Simulation summary

| Crystal | Space group | Functional | Result |
|---|---|---|---|
| SrZrNbIr2 | I-4m2 | r2SCAN meta-GGA | occupation n_4d per Zr atom 3.1; barycentre of the filled part of the Zr 4d band referenced to the Fermi energy -2.51 eV; occupation n_4d per Nb atom 4.3; barycentre of the filled part of the Nb 4d band referenced to the Fermi energy -2.30 eV; occupation n_5d per Ir atom 8.0; barycentre of the filled part of the Ir 5d band referenced to the Fermi energy -3.14 eV |
| CaGa8 | I4/mmm | r2SCAN meta-GGA | occupation n_4s per Ga atom 1.3; barycentre of the filled part of the Ga 4s band referenced to the Fermi energy -5.42 eV; occupation n_4p per Ga atom 1.9; barycentre of the filled part of the Ga 4p band referenced to the Fermi energy -4.06 eV |
| Zr3NbAl12 | P4mm | r2SCAN meta-GGA | occupation n_4d per Zr atom 3.6; barycentre of the filled part of the Zr 4d band referenced to the Fermi energy -2.41 eV; occupation n_4d per Nb atom 4.7; barycentre of the filled part of the Nb 4d band referenced to the Fermi energy -2.62 eV; occupation n_3p per Al atom 2.1; barycentre of the filled part of the Al 3p band referenced to the Fermi energy -3.83 eV |
| Nd2(C3H2O6)3·6H2O | R32 | r2SCAN+rVV10 | occupation n_5d per Nd atom 1.1; neodymium 5d band centre (filled states only, valence band top at zero) -3.98 eV; occupation n_1s per H atom 0.4; hydrogen 1s band centre (filled states only, valence band top at zero) -7.08 eV; occupation n_2p per C atom 1.8; carbon 2p band centre (filled states only, valence band top at zero) -6.07 eV |
| KCu2H3Se2O10 | C2/m | r2SCAN+U | occupation n_3p per K atom 6.0; potassium 3p band centre (filled states only, valence band top at zero) -10.76 eV; occupation n_3d per Cu atom 9.2; copper 3d band centre (filled states only, valence band top at zero) -3.21 eV; occupation n_1s per H atom 0.3; hydrogen 1s band centre (filled states only, valence band top at zero) -7.00 eV |
| Zn4B6O12Se | I-43m | r2SCAN meta-GGA | occupation n_3d per Zn atom 10; zinc 3d band centre (filled states only, valence band top at zero) -4.30 eV; occupation n_2p per B atom 1.1; boron 2p band centre (filled states only, valence band top at zero) -5.99 eV; occupation n_2p per O atom 5.0; oxygen 2p band centre (filled states only, valence band top at zero) -3.49 eV |
| Sc3GaAl3 | Imm2 | r2SCAN meta-GGA | occupation n_3d per Sc atom 1.9; barycentre of the filled part of the Sc 3d band referenced to the Fermi energy -1.47 eV; occupation n_4s per Ga atom 1.0; barycentre of the filled part of the Ga 4s band referenced to the Fermi energy -7.15 eV; occupation n_4p per Ga atom 2.4; barycentre of the filled part of the Ga 4p band referenced to the Fermi energy -3.19 eV |
| LaYPd4Si4 | P4/mmm | r2SCAN meta-GGA | occupation n_5d per La atom 2.2; barycentre of the filled part of the La 5d band referenced to the Fermi energy -2.62 eV; occupation n_4f per La atom 0.2; barycentre of the filled part of the La 4f band referenced to the Fermi energy -2.34 eV; occupation n_4d per Y atom 2.0; barycentre of the filled part of the Y 4d band referenced to the Fermi energy -2.59 eV |
| tetragonal copper nitroprusside (CuFe(NO)(CN)5) | - | r2SCAN meta-GGA | occupation n_2p per O atom 3.8; oxygen 2p band centre (filled states only, valence band top at zero) -7.68 eV; occupation n_2p per N atom 3.5; nitrogen 2p band centre (filled states only, valence band top at zero) -3.63 eV |
| Sc6Pd5Ge | Immm | r2SCAN meta-GGA | occupation n_3d per Sc atom 1.7; barycentre of the filled part of the Sc 3d band referenced to the Fermi energy -2.40 eV; occupation n_4d per Pd atom 9.3; barycentre of the filled part of the Pd 4d band referenced to the Fermi energy -3.63 eV; occupation n_4s per Ge atom 1.5; barycentre of the filled part of the Ge 4s band referenced to the Fermi energy -8.84 eV |
| PrErS3 | P21/m | r2SCAN meta-GGA | occupation n_5d per Pr atom 1.8; occupation n_5d per Er atom 1.8; occupation n_3p per S atom 4.7; sulfur 3p band centre (filled states only, valence band top at zero) -2.19 eV |
| Mg3RhGa4 | C2/m | r2SCAN meta-GGA | occupation n_4d per Rh atom 8.6; barycentre of the filled part of the Rh 4d band referenced to the Fermi energy -2.79 eV; occupation n_4s per Ga atom 1.3; barycentre of the filled part of the Ga 4s band referenced to the Fermi energy -6.67 eV; occupation n_4p per Ga atom 2.6; barycentre of the filled part of the Ga 4p band referenced to the Fermi energy -3.49 eV |